First-principles data

interstitial Mo in amorphous GeSe₂, q = +1, midgap Fermi level, mean over the most stable site in each supercell; PBEsol on r2SCAN geometries (remark: not checked against measurements; a learned potential made the glass; the guest binds to a flaw of the glass in some cells; the glass settled further in some cells); insertion energy relative to bulk Mo 0.24 eV; solution energy relative to a free molybdenum atom -6.88 eV
scandium trialuminide (Pm3̄m), gallium-for-scandium substitution (Ga_Sc), rich limits from the elemental reference phases or the onset of spontaneous vacancy formation, neglecting secondary compound phases; RPBE on r2SCAN geometries (remark: not checked against measurements); Ga impurity formation energy in the Al-rich limit, referenced to bulk Ga 0.76 eV; Ga impurity formation energy in the Sc-rich limit, referenced to bulk Ga 2.51 eV
an extra Si atom in amorphous Ti42C17N41, relaxed from the largest voids, mean over sites; RPBE on r2SCAN geometries (remark: not checked against measurements; a learned potential made the glass); insertion energy relative to bulk Si 0.47 eV
an extra Al atom in amorphous ZnSnO3, charge +3, Fermi level at mid-gap, mean over cells' lowest sites; DD-PBE0 on r2SCAN geometries (remark: not checked against measurements; a learned potential made the glass); solution energy relative to a free aluminum atom -10.71 eV